rhombohedral Co3Cu4 (space group R-3m), nickel at the cobalt position (site 2 of 2), 16.7% Ni-doped by PBEsol → D(E) averaged from about 0.4 eV below to about 0.4 eV above E_F 0.901 states/eV per atom, spin polarisation in the vicinity of the Fermi level -52.34 %, total spin moment per cell 7.726 Bohr magnetons, largest local magnetic moment (spin contribution) 1.632 Bohr magnetons
tetragonal dimagnesium titanate, bismuth at the magnesium position (6-fold site), 1 of 8 replaced by rSCAN → total spin moment per cell 1 Bohr magnetons, largest local magnetic moment (spin contribution) 0.726 Bohr magnetons
Heusler MnCo2Si (space group Fm-3m), hafnium at the cobalt position, 1 of 16 replaced by HSE06 (remark: doubtful: it includes the strain energy of another functional's geometry) → energy of substitution 1.91 eV
triclinic Nb4W3 (space group P1), neutral niobium-site vacancy (site 2 of 4), W-rich limit, 35-atom supercell by BEEF-vdW (remark: doubtful: it includes the strain energy of another functional's geometry) → E_form 3.95 eV
rhombohedral MgCdZn2Te4 (space group R3m), neutral magnesium-site vacancy, supercell size: 32 atoms, reference: pure elements by MACE-MPA-0 (machine-learned potential) → E_form 2.52 eV
tetragonal MgAuCu2 (space group P4/mmm) by r2SCAN → D(E) averaged from about 0.4 eV below to about 0.4 eV above E_F 0.302 states/eV per atom
orthorhombic CaPtAl (space group Pbcm), neutral platinum antisite on the aluminum site, supercell size: 24 atoms, reference: pure elements by HSE06 (remark: doubtful: it includes the strain energy of another functional's geometry) → E_form 0.31 eV
orthorhombic ZnCd7S2Se4Te2 (space group Imm2) by MACE-MPA-0 (machine-learned potential) → speed of sound (shear waves, polycrystal) 1.659 km/s, Debye characteristic temperature from elastic data 178.6 K
tetragonal ordered MgIn0.8Ga0.2 (space group P4/mmm), cadmium at the indium position (site 2 of 2), 1 of 16 replaced by r2SCAN → D(E) averaged from about 0.4 eV below to about 0.4 eV above E_F 0.349 states/eV per atom
Ni3InSn2 (space group P6/mmm), Mg substituting for In, 1 in 6 by r2SCAN → D(E) averaged from about 0.4 eV below to about 0.4 eV above E_F 0.411 states/eV per atom
orthorhombic Hf2ZrRu3Co3Al3 (space group Imm2) by r2SCAN (remark: doubtful: the gap is so narrow that the bands may be crossed or inverted) → computed bandgap 0.05 eV
chalcopyrite silver aluminum ditelluride, iron at the aluminum position, 10% Fe-doped by r2SCAN+rVV10 → total spin moment per cell 5 Bohr magnetons, largest local magnetic moment (spin contribution) 3.619 Bohr magnetons
trigonal Mg2CdZnSe4 (space group P3m1), (11-20)-oriented surface, film 8.3 angstroms in thickness by r2SCAN → IP 6.19 eV
tetragonal Mg2Zn4GeO8 (space group I4/mmm) by HSE06 → computed bandgap 3.53 eV
orthorhombic ordered Hf0.5Ti0.5Ge2 (space group Amm2), (010)-oriented surface, film 7.4 angstroms in thickness by PBEsol → surface energy γ 1.74 J/m²
tetragonal CaNb2Ir2 (space group I4/mmm), neutral calcium antisite on the iridium site, periodic cell with 25 atoms by PBEsol → D(E) averaged from about 0.4 eV below to about 0.4 eV above E_F 0.678 states/eV per atom
trigonal TaTi2C3 (space group P-3m1), (11-20)-oriented surface, film 9.2 angstroms in thickness by HSE06 (remark: doubtful: it includes the strain energy of another functional's geometry) → surface energy γ 4.01 J/m²
HfZr5In4 (space group P4/mmm) by PET-OMat-S (machine-learned potential) → cell volume per atom 22.5 A^3/atom
tetragonal FePd7 (space group I4/mmm) by PBEsol → unit-cell edge length a 3.854 angstrom, c lattice constant 15.39 angstrom
orthorhombic HfAs (space group Cmcm), (110)-oriented surface, film 10.0 angstroms in thickness by MS0 → work function Φ 4.38 eV
triclinic Mn3Al2Si3 (space group P-1), phosphorus at the silicon position (next to 1 Al and 6 Mn), 1 of 12 replaced by PBEsol+DMFT (remark: doubtful: the result may owe much to the strain of another method's geometry) → maximum long-time d-shell magnetic moment in the paramagnetic phase 1.040 Bohr magnetons, largest instantaneous d-shell moment m_inst 2.148 Bohr magnetons
monoclinic Zr5AlSn2 (space group C2/c), neutral zirconium antisite on the tin site, supercell size: 32 atoms, reference: pure elements by r2SCAN → E_form 2.36 eV
MgOsO4, thin (010)-oriented layer, t_film ≈ 13 Å, surface ∥ parent {110}_tet, S replacing the outermost O by r2SCAN → computed bandgap 0.00 eV
L12 Fe3Ni by PBEsol → D(E) averaged from about 0.4 eV below to about 0.4 eV above E_F 1.527 states/eV per atom, spin polarisation in the vicinity of the Fermi level 14.16 %, largest local magnetic moment (spin contribution) 1.830 Bohr magnetons